First-principles data

Zr2V3Al in P63/mmc by r²SCAN => magnetic moment per atom 0.1 Bohr magnetons per atom
Mg5B6O14 in C2/c by PBE0 => calculated band gap 7.9 eV
Li3Sr3Ni4N4 in Immm, #71 by r²SCAN (remark: the magnetic order is undecided) => magnetic moment per atom 0.0 Bohr magnetons per atom
LaAgCd2Te4 in P3m1, #156 by r²SCAN+rVV10 => magnetic moment per atom 0.0 Bohr magnetons per atom
Li5Pd6In5 in Pmmm, #47 by the learned potential PET-MAD, at its own relaxed structure and not DFT's => volume from machine-learning force field relaxation without DFT refinement 16.39 Å³/atom, ΔEf (MLIP-only relaxation) -0.540 eV/atom, distance to the convex hull for the structure optimised solely with a machine-learnt potential 47 meV atom⁻¹
CsCoCrF6 in Imma, #74 by r²SCAN+U => highest magnetic moment on any atom 2.63 μB, magnetisation μ0M 0.00 T, energy by which FM order is favored over the best competing order -6 meV per magnetic atom
Sr2Ca2Mg7N8 in P3m1, #156 by r²SCAN => ρ 3.48 g cm⁻³, formation energy with respect to competing phases 72 meV atom⁻¹, cohesive energy of the solid 3.89 eV/atom
LuAgAu2O4 in P-1, #2 by vdW-DF3-opt2 => formation enthalpy -1.2 eV/atom